DFT results

| formula | space group | method | result |
|---|---|---|---|
| Ca2Pd4GeSb3 | P-4m2, no. 115 | r2SCAN meta-GGA | Fermi-level density of states g(E_F) in the presence of SOC 0.50 per eV per atom |
| HfRuIrIn | F-43m, no. 216 | HSE06 hybrid DFT | calculated electronic band gap E_g with SOC included 0.00 eV |
| Y2FeSi | Amm2, no. 38 | r2SCAN meta-GGA | net magnetic moment μ 0.50 Bohr magnetons per atom |
| CsLi6BiO6 | R-3m, no. 166 | r2SCAN meta-GGA | average Bader volume per Cs atom 27.6 Å³; average Bader volume per Li atom 3.0 Å³; average Bader volume per Bi atom 12.9 Å³; average Bader volume per O atom 16.2 Å³ |
| Ba(SeH)I | C2/m, no. 12 | r2SCAN+rVV10 | size of the I NMR quadrupolar coupling C_Q 59.8 MHz; I NQR frequency ν_NQR (highest line) 16.1 MHz |
| Ce2MgGe2 | P4/mbm, no. 127 | r2SCAN meta-GGA | enthalpy of formation -0.79 eV atom⁻¹ |
| La8As3Te4S | R-3m, no. 166 | r2SCAN+rVV10 | DOS at the Fermi level 0.40 per eV per atom |
| Y2Ir4GaGe3 | P-4m2, no. 115 | r2SCAN meta-GGA | occupation n_4d per Y atom 1.9; occupied Y 4d band center relative to the Fermi level -2.87 eV; occupation n_5d per Ir atom 8.1; occupied Ir 5d band center relative to the Fermi level -3.08 eV; occupation n_4s per Ga atom 1.1; occupied Ga 4s band center relative to the Fermi level -7.24 eV |
| Fe7GaAl4 | P-3m1 | r2SCAN + SOC | magnetic anisotropy energy density 0.49 MJ/m³; magneto-crystalline anisotropy energy E_MCA 0.066 meV per magnetic atom; μ₀H_K 0.96 T; magnetic hardness parameter 0.61; theoretical (BH)_max 326 kJ/m³; net spin magnetization 1.28 T |
| Rb3NbPoSe3 | R3m, no. 160 | r2SCAN shifted to the HSE06 gap + SOC | n_o(589 nm) 2.62; real part of the refractive index for E ∥ c at 589 nm 2.92 |
| Pt2BiTe | P-6m2 | r2SCAN meta-GGA | spectral reflectance R(λ) at 450 nm 57 %; spectral reflectance R(λ) at 550 nm 64 %; spectral reflectance R(λ) at 633 nm 67 %; spectral reflectance R(λ) at 650 nm 68 % |
| Mg3ZnS4 | P-43m, no. 215 | r2SCAN meta-GGA | modulus of rigidity 23.5 GPa; elastic modulus 62.9 GPa; lateral contraction ratio ν 0.34; ρ_calc 2.53 g cm⁻³; bulk modulus 63.9 GPa; elastic anisotropy index Aᵁ 1.2 |
| TiIr6Zn5 | Immm, no. 71 | r2SCAN meta-GGA | enthalpy of formation -0.41 eV atom⁻¹ |
| Y2Rh2Ir3B4 | Fmmm, no. 69 | r2SCAN meta-GGA | occupation n_4d per Y atom 1.9; occupied Y 4d band center relative to the Fermi level -3.42 eV; occupation n_4d per Rh atom 8.1; occupied Rh 4d band center relative to the Fermi level -4.31 eV; occupation n_5d per Ir atom 7.8; occupied Ir 5d band center relative to the Fermi level -4.06 eV |
| C6H9Cl3O | P2_1/c, no. 14 | r2SCAN+rVV10 | enthalpy of formation -0.27 eV atom⁻¹ |
| Hf3V2Ga3 | P6_3/mcm, no. 193 | r2SCAN meta-GGA | Fermi-level density of states g(E_F) in the presence of SOC 0.34 per eV per atom |